Q: What does DFT (PBEsol) give for wurtzite manganese(II) telluride (under biaxial strain of +2% in the (10-10) plane, other dimensions fixed) (remark: not the ground state)?
A: The nearest-neighbor distance averaged over all atoms is 2.740 Å, the shortest Te–neighbor distance in the first coordination shell is 2.740 Å and the longest Te bond length in the first coordination shell is 2.754 Å.

Task: estimate the HSE06 hybrid DFT result for CdScPS in R3m (on the lattice of CdInPS).
Answer: nearest-neighbor distance averaged over all atoms 2.504 Å and ⟨d⟩ from the Sc site to its 4 NNs 2.525 Å